Computed values

crystal, system, theory, remark, slab energy in excess of the bulk crystal divided by the total area of both surfaces [J/m2], ΔE vs. bulk monoclinic (P21/c) [meV per cation], magnitude of the vacuum potential step across the slab [eV]
free-standing (001) slab of nonpolar orthorhombic (Pbcn) ZrO₂ with 2 cation layers, "indexing cell: 5.0 × 5.6 × 5.2 Å, adsorbates: none", LDA on r2SCAN+rVV10 geometries, "not checked against measurements; the Pbcn crystal isn't quite a minimum; the film left that phase as it relaxed, and what it became depends on the search", 1.393, 1425.9, 0.00